At the DFT (r2SCAN) level, an In atom (bonded to 4 O; 2.98 Å from the defect) at an O vacancy holding one H (charge -1; as H on metal; the missing O was bonded to 2 In and 2 Ga; nearest metals Ga at 1.8 Å, Ga at 2.3 Å, In at 2.5 Å, Zn at 3.4 Å and In at 3.5 Å) in amorphous InGaZnO4 (cooled at 270 K/ps) (remark: not checked against measurements; a learned potential made the glass; the structure isn't a minimum in HSE06; it may ionize in a larger cell; metals trap two of the electrons, and in HSE06 such forms are almost never as stable as charge +1; includes a lasting rearrangement of the glass; without the cell's charged background, about 0.2 eV higher per unit of positive charge; with the core hole its sign may differ) shows an initial-state ΔBE(In 1s) vs. the In mean in the defect-free film of -0.02 eV and an initial-state ΔBE(In 1s) vs. the same atom without the defect of -0.08 eV.
According to ωB97M-V//ωB97X-D3(BJ), gaseous FeF(CO)2 (name: dicarbonylfluoroiron) (remark: a ground state's spin is unsure) has an E$_{el}$(doublet) − E$_{el}$(quartet) of 0.28 eV.
At the r2SCAN+rVV10//rev-vdW-DF2 level, the reaction Al(CH3CH(CH2)CH3)(N(CH3)2)* → Al(CH3CH(CH2)CH3)* + N(CH3)2* on Al-terminated Al3Ta(110) (remark: this method puts whole depositions too far uphill) shows a Δ$_r$E for separately adsorbed species of 0.58 eV.
According to rev-vdW-DF2, the reaction OH* → H* + O* on Sc/Si-terminated ScSi(010) (axes c < a < b) (remark: the program warned about an electronic state) has an O-H bond length in the transition state (breaking bond) of 1.55 Å, an imaginary frequency of the transition state (magnitude, rigid slab) of 857 cm⁻¹, a Q$_{ads}$^TS (Bader, net) of -1.48 e and a ZPE correction to the forward barrier of -0.19 eV.
At the r2SCAN+rVV10 level, SiHMe3 adsorbed on α-cristobalite SiO2(101) with 4.9 single silanols per nm² (intact molecule, surface coverage 0.61 nm^-2) shows a shortest nonbonded H···H distance between adsorbate and surface of 1.71 Å and a largest change in silicon-hydrogen bond length on adsorption of 0.016 Å.
At the PBEsol ΔSCF on r2SCAN+rVV10 geometries level, a C atom (bonded to 3 H and C; one of 2 alike) of gaseous methoxo(methyl)bis(methylcyclopentadienyl)hafnium (Hf(MeCp)2Me(OMe)) (molecule in isolation) (remark: its lab check passed, but lacked some of these elements) shows a C 1s binding energy (referenced to the vacuum level, calibrated to one measured line) of 290.45 eV and a C 1s binding energy shift relative to C bonded to 4 H in gas-phase CH$_4$ of -0.39 eV.
According to DFT (r2SCAN), a free-standing (110) nanofilm (thickness 1.09 nm) of Ir [Fm-3m] (8 atomic planes, ordered array of 9.5 F adatoms per nm² on the upper surface, at 300 K, current flow in the [1-10] direction, resolved by projecting onto atom-centered spheres) (remark: magnetic here, unlike the bulk, perhaps spuriously; functionals differ widely on its moments) has a G$_{ads}$/G$_{total}$ (ballistic, adsorbed F) of 1.5 %, a fraction of the ballistic conductance carried by layer 1 from the top of 13.5 %, a fraction of the ballistic conductance carried by layer 2 from the top of 12.8 %, a fraction of the ballistic conductance carried by layer 3 from the top of 9.9 %, a fraction of the ballistic conductance carried by layer 4 from the top of 11.7 % and a fraction of the ballistic conductance carried by layer 5 from the top of 11.2 %.
At the HISS level, a substitutional Fe dopant (FeSi) in Si (net spin moment: 3 μB for charge +1, 4 μB for charge 0) (remark: a lower electronic state was found; the spin is unsure; such values missed their lab check) shows an energy released on relaxing charge state +1 from the equilibrium geometry of charge state 0 to its own of 0.08 eV, an electron–phonon coupling strength (Huang–Rhys factor) in charge state +1, from the geometry of charge state 0 of 3.6, a 1D effective phonon energy ħΩ, charge +1, +1/0 CCD of 22 meV, an energy released on relaxing charge state 0 from the equilibrium geometry of charge state +1 to its own of 0.09 eV, an electron–phonon coupling strength (Huang–Rhys factor) in charge state 0, from the geometry of charge state +1 of 3.9 and a 1D effective phonon energy ħΩ, charge 0, +1/0 CCD of 23 meV.
At the scalar-relativistic LDA level, an isolated system of one neutral helium atom and one neutral tantalum atom (lowest unrestricted SCF solution located) (remark: unlike r2SCAN's) shows a 2M_S at R = 0.4 Å of 3, a 2M_S at R = 0.6 Å of 1, a 2M_S at R = 0.7 Å of 1, a 2M_S at R = 0.8 Å of 1, a 2M_S at R = 0.9 Å of 1 and a 2M_S at R = 1 Å of 1.
According to DD-r2SCAN, a N-on-Si antisite (NSi) in beta-Si$_3$N$_4$ (total magnetization (μB): 0 for q = -3, 1 for q = -4, metastable minimum for q = -3) (remark: a lower electronic state was found; one charge is never the lowest (negative U); the same atoms are lower as another defect; an unsure charge correction; from an extrapolated curve; such values missed their lab check) has an energy released on relaxing charge state -4 from the equilibrium geometry of charge state -3 to its own of 4.02 eV.
According to DFT-PBEsol, Al$_{0.67}$Sc$_{0.33}$N with 16.7% cation-site Lu doping in the layered-hexagonal (h-BN-type) phase, layers held planar (cell and ions relaxed to zero stress, single Al$_{24}$Sc$_{16}$Lu$_8$N$_{48}$ SQS cell) (remark: not checked against measurements) has a total energy relative to the wurtzite structure of 36.6 meV per formula unit.
According to r2SCAN on r2SCAN+rVV10 geometries, intact adsorbed SiH4 on clean (110)-oriented NiAl surface (surface coverage 1.08 nm⁻²) (remark: partly dissociated, with a bond stretched by over 18%) has a work function after adsorption of 4.60 eV.